First-principles data

crystal, space group, case, theory, remark, result
AgPS3, "C2/m, monoclinic", "phosphorus 2p core state, reference: CoP, in space group 62", r²SCAN, -, electron binding energy with the valence band edge Ev taken as zero 131.42 eV; core-level shift 1.92 eV; initial-state CLS 0.93 eV; screening correction to the initial-state core-level shift 0.99 eV
CeS2, Pnma, at 300 K, r²SCAN, -, median mean free path of heat-carrying phonons 23 nm; median vg (heat carriers) 2.5 km/s; median phonon lifetime (heat-carrying modes) 8.7 ps
Ti2MnPt, "P4/mmm, tetragonal", -, PBEsol+SOC, -, ΔSC 0.18 meV; relative spread of SC gap values 53 %; λL 58 nm; coherence length 280 nm; γ (with electron-phonon mass enhancement) 9.5 mJ/(K² mol of formula units); total density of states at EF (spin up + spin down) 0.66 per eV per atom
Ba2SrY2Cu2PtO10, "C2/m, monoclinic", -, HSE06, -, electronic part of the relative permittivity (εel) 4.27; refractive index n 2.07; birefringence 0.160; reflectance in the transparent region below the gap 0.121; electronic polarizability 31.4 Å³ per formula unit
ScWN3, "P2_1/m, monoclinic", positive charge carriers (holes), HSE06+SOC, -, 300 K Seebeck coefficient when doped to 1e+18 carriers per cubic centimeter 693 uV/K; 300 K Seebeck coefficient when doped to 1e+19 carriers per cubic centimeter 494 uV/K; 300 K Seebeck coefficient when doped to 1e+20 carriers per cubic centimeter 296 uV/K; 300 K Seebeck coefficient when doped to 1e+21 carriers per cubic centimeter 102 uV/K
Rb2NaP, "P6_3/mmc, hexagonal", -, r2SCAN+rVV10, -, mean phonon frequency ⟨ω⟩ for Rb atoms 72 cm^-1; mean phonon frequency ⟨ω⟩ for Na atoms 140 cm^-1; mean phonon frequency ⟨ω⟩ for P atoms 153 cm^-1
CdC7H2O6·3H2O, "P1, triclinic", -, r²SCAN, without LO-TO splitting, highest-frequency Γ mode without LO–TO splitting 3712 cm^-1
SrSi7P10, P1, holes, r2SCAN+SOC, "The undoped crystal's own electrons and holes change the coefficient by 10 μV/K or more up to 10¹⁹ per cm³ at 900 K, and the second set's often at heavier doping and lower temperature too. Those values hang on the gap, and on giving electrons and holes the same relaxation time. r2SCAN usually makes a gap too narrow. HSE06 gives these bands a gap of 1.36 eV", 300 K Seebeck coefficient when doped to 1e+18 carriers per cubic centimeter 591 uV/K; 300 K Seebeck coefficient when doped to 1e+19 carriers per cubic centimeter 393 uV/K; 300 K Seebeck coefficient when doped to 1e+20 carriers per cubic centimeter 203 uV/K; 300 K Seebeck coefficient when doped to 1e+21 carriers per cubic centimeter 49 uV/K
ZnFe(PO4)2, "P2_1/m, monoclinic", -, r2SCAN+U, without LO-TO splitting, highest-frequency Γ mode without LO–TO splitting 1071 cm^-1
zinc-blende InP, "F-43m, cubic", n-type carriers, PBEsol on HSE06 bands, -, "drift mobility at 300 K 4900 cm2/V·s; μw (300 K) 130 cm2/V·s; D(300 K) 130 cm²/s; momentum relaxation time at 300 K 270 fs; percentage of resistivity due to acoustic-phonon scattering, rounded to the nearest 5 percent 0.00; conductivity effective mass at 300 K 0.095 m_e"
KLiMnO2, C2/m, -, r2SCAN+U and HSE06, -, "ωLO,max 631 cm^-1"
Cu2HgO4, "I4_1/a, tetragonal", n-type carriers, r2SCAN+SOC, "The undoped crystal's own electrons and holes change the coefficient by 10 μV/K or more up to 10¹⁹ per cm³ at 600 K and up to 10²⁰ at 900 K, and the second set's often at heavier doping and lower temperature too. Those values hang on the gap, and on giving electrons and holes the same relaxation time. r2SCAN usually makes a gap too narrow. HSE06 gives these bands a gap of 1.58 eV", maximum power factor divided by relaxation time at 300 K 9.0 ×10¹⁰ W/(m K² s); maximum power factor divided by relaxation time at 600 K 20 ×10¹⁰ W/(m K² s); maximum power factor divided by relaxation time at 900 K 29 ×10¹⁰ W/(m K² s)
In2AlSb3, "I-4m2, tetragonal", -, r2SCAN+rVV10 and r2SCAN, -, maximum longitudinal piezoelectric coefficient e33* 0.12 C m⁻²; maximum d33 over all directions 1.8 pC/N; highest shear-mode piezoelectric charge coefficient 3.2 pC/N; absolute hydrostatic piezoelectric constant dh 0.0 pC/N; largest longitudinal open-circuit electric field per unit uniaxial stress 13.6 mV m/N; (k_t²)_max 0.1 %
La4N2Te3, C2/m, -, r2SCAN+rVV10, -, La RMS displacement per axis at 0 K 0.036 Å; N RMS displacement per axis at 0 K 0.060 Å; Te RMS displacement per axis at 0 K 0.041 Å
La2MgS4, "Pnma, orthorhombic", -, r2SCAN+rVV10, -, highest lattice vibrational frequency 412 cm^-1; maximum ωLO(Γ) 412 cm^-1; arithmetic mean of the phonon frequencies 188 cm^-1; Debye temperature from the first moment of the phonon density of states 360 K; maximum phonon gap width Δω_max 18 cm^-1; zero-point energy (ZPE) 34.9 meV atom⁻¹
La4FeOS6, "Cm, monoclinic", -, r²SCAN, -, volume per atom 22.8 Å³/atom
Y6NiBr10, "P-1, triclinic", n-type carriers, r2SCAN+SOC, "The undoped crystal's own electrons and holes change the coefficient by 10 μV/K or more up to 10¹⁸ per cm³ at 600 K and up to 10¹⁹ at 900 K, and the second set's often at heavier doping and lower temperature too. Those values hang on the gap, and on giving electrons and holes the same relaxation time. r2SCAN usually makes a gap too narrow. HSE06 gives these bands a gap of 0.86 eV", 900 K Seebeck coefficient when doped to 1e+18 carriers per cubic centimeter -268 uV/K; 900 K Seebeck coefficient when doped to 1e+19 carriers per cubic centimeter -334 uV/K; 900 K Seebeck coefficient when doped to 1e+20 carriers per cubic centimeter -302 uV/K; 900 K Seebeck coefficient when doped to 1e+21 carriers per cubic centimeter -118 uV/K
CeBr3Cl, "C2/m, monoclinic", -, r2SCAN+rVV10, -, highest lattice vibrational frequency 269 cm^-1; maximum ωLO(Γ) 269 cm^-1
Ag2Nb4O11, "Cc, monoclinic", -, r²SCAN, -, powder SHG coefficient 9.49 pm/V; largest nonlinear optical coefficient d with fundamental and second harmonic polarised in the same direction 19.7 pm/V; nonlinear optical Miller delta δM 0.072 pm/V
Ta5Ge3, "I4/mcm, tetragonal", -, r²SCAN, -, Ta RMS displacement per axis at 298 K 0.058 Å; Ge RMS displacement per axis at 298 K 0.059 Å
KGe3As3, "Pnma, orthorhombic", -, r2SCAN+rVV10, -, phonon free energy at 50 K 29 meV atom⁻¹; phonon free energy at 100 K 24 meV atom⁻¹; phonon free energy at 200 K 3 meV atom⁻¹; phonon free energy at 298 K -30 meV atom⁻¹; phonon free energy at 600 K -171 meV atom⁻¹; phonon free energy at 1000 K -419 meV atom⁻¹
TbOCl, "P4/nmm, tetragonal", -, r²SCAN, -, specific heat capacity at constant volume cV (T = 298 K) 0.306 kJ/(kg K)
Na2CuScF7, "Pnma, orthorhombic", -, r²SCAN, -, Na RMS displacement per axis at 0 K 0.069 Å; Cu RMS displacement per axis at 0 K 0.042 Å; Sc RMS displacement per axis at 0 K 0.043 Å; F RMS displacement per axis at 0 K 0.066 Å
Ba3SeO6, R-3, -, r²SCAN, -, avg. on-site spring constant k of Ba 106 N/m; avg. on-site spring constant k of Se 607 N/m; avg. on-site spring constant k of O 178 N/m
CsYCdTe3, "Cmcm, orthorhombic", -, r2SCAN+rVV10, without LO-TO splitting, highest-frequency Γ mode without LO–TO splitting 179 cm^-1
Rb3(B12H12)Cl, "R-3m, rhombohedral", positive charge carriers (holes), r2SCAN+SOC, "The holes are so heavy that they may hop rather than move in bands, which the calculation assumes", maximum power factor divided by relaxation time at 300 K 11 ×10¹⁰ W/(m K² s); maximum power factor divided by relaxation time at 600 K 12 ×10¹⁰ W/(m K² s); maximum power factor divided by relaxation time at 900 K 12 ×10¹⁰ W/(m K² s)
MgGaF5, "C222_1, orthorhombic", 600 K, r²SCAN, -, 100 × F_cubic/F_harmonic at classical thermal displacements 26; percentage contribution of four-phonon processes to the scattering of heat-carrying phonons 11; tunnelling contribution as a percentage of thermal conductivity 23
BaMg5As4, P-3m1, -, r²SCAN, -, Ba RMS displacement per axis at 0 K 0.039 Å; Mg RMS displacement per axis at 0 K 0.062 Å; As RMS displacement per axis at 0 K 0.043 Å
demicheleite-(I) (BiSI), -, -, r2SCAN and r2SCAN+rVV10, -, electronic part of the relative permittivity (εel) 8.65; ε_ionic 29.8; refractive index n 2.94; birefringence 0.642; reflectance in the transparent region below the gap 0.243; electronic polarizability 15.9 Å³ per formula unit
CaPdF6, R-3, electrons, r2SCAN+SOC, "The electrons are so heavy that they may hop rather than move in bands, which the calculation assumes", 600 K Seebeck coefficient when doped to 1e+18 carriers per cubic centimeter -869 uV/K; 600 K Seebeck coefficient when doped to 1e+19 carriers per cubic centimeter -671 uV/K; 600 K Seebeck coefficient when doped to 1e+20 carriers per cubic centimeter -472 uV/K; 600 K Seebeck coefficient when doped to 1e+21 carriers per cubic centimeter -273 uV/K
Ca2TiVO6, "P2_1/c, monoclinic", -, r2SCAN+U, -, volume per atom 11.0 Å³/atom
CaAl4S7, "Pmn2_1, orthorhombic", -, r²SCAN, -, highest electromechanical coupling k² in the thickness-shear mode 10.1 %; maximum effective transverse piezoelectric stress constant of a clamped thin film 0.33 C m⁻²; maximum energy harvesting figure of merit 1.4 GPa